| formula | space group | method | atomic volume [Å³/atom] |
|---|---|---|---|
| Co2Fe3Mn2 | Cm | PET-OMat-S (machine-learned potential) | 11.3 |
| Cu5Pd4 | Immm | EAM (force field) | 13.3 |